DFT results

When Ca1 O6 Ra2 W1 (space group Fm-3m) is calculated with r2SCAN, the computed band-gap energy is 3.27 eV.

We ran r2SCAN on Mn1 N1 Zn1 (space group R3m) and found that its imaginary part of the interband dielectric function at 0.5 eV is 16, its imaginary part of the interband dielectric function at 0.75 eV is 25, its imaginary part of the interband dielectric function at 1 eV is 21, its imaginary part of the interband dielectric function at 1.25 eV is 18, its imaginary part of the interband dielectric function at 1.5 eV is 19 and its imaginary part of the interband dielectric function at 2 eV is 16.